Simulation summary

Ta2O5 (tantala) (Pmmn), (001) plane strained biaxially by -2.4% by PBEsol -> lattice parameter a 3.753 Å, cell parameter along the b axis 12.70 Å, cell length c 3.930 Å, calculated density 7.833 g/cm^3, mean nearest-neighbor separation 1.871 Å, minimum distance from Ta to its nearest neighbors 1.831 Å; vs experiment: unstrained Ta2O5 (phase not stated): density = 8.2 g/cm³ (printed as specific gravity)